Calculated properties

PtHfSe3Te (space group P3m1, no. 156); rVV10; cell volume per atom: 25.6 Å³ per atom
La2S2Te (space group Immm); SCAN+rVV10; cell volume per atom: 35.7 Å³ per atom
Zn4Cd3Te7 (space group R3m, no. 160); r2SCAN; calculated minimum direct band gap: 1.264 eV
InGa2SbN4 (space group R3m); r2SCAN; cell volume per atom: 13.9 Å³ per atom
PbAg2S3 (space group Cmc2_1, no. 36); TPSSh (remark: doubtful); calculated energy band gap: 0.17 eV
BiAg5F8 (space group C2/m, no. 12); PET-MAD-S 1.6 (machine-learned potential); compression modulus: 41 GPa
ZnO, under biaxial strain of -0.75% in the (10-10) plane; DD-r²SCANH; calculated minimum direct band gap: 3.351 eV; vs experiment: unstrained ZnO (P63mc): band gap 3.37 eV (300 K)
ZnNiIrTa (space group I-4m2, no. 119); PBEsol+DMFT; maximum long-time d-shell magnetic moment in the paramagnetic phase: 0.071 Bohr magnetons; max. instantaneous d moment: 1.017 Bohr magnetons; quasiparticle mass renormalisation: 1.156